Calculated properties

[r2SCAN] intermetallic MnIr4 (I4/m, No. 87): volume = 14.0 Å³ per atom
[r2SCAN] niobium gallium silicide (Nb3GaSi) (Cmmm, No. 65), (210) facet: work function = 4.27 eV